Computed values

| Crystal | System | Functional | Isotropic ¹¹B hyperfine coupling constant [MHz] | ¹¹B anisotropic hyperfine constant b (A∥ = a + 2b) [MHz] | ¹¹B quadrupolar coupling constant CQ [MHz] | Spin-up minus spin-down electron count in the atom's Voronoi cell [electrons] |
|---|---|---|---|---|---|---|
| hexagonal BN | N-on-B antisite defect next to O incorporated on the N sublattice (NB–ON), at the measured lattice, charge 0, spin 1/2, about Cs symmetry, nucleus: B with 1 O at 1.37 Å and 2 N at 1.43 to 1.45 Å, 2.9 Å from the atom with the most spin, mean of 2 alike | DD-PBE0 on HSE06 geometries | -0.12 | 0.69 | 3.70 | 0.002 |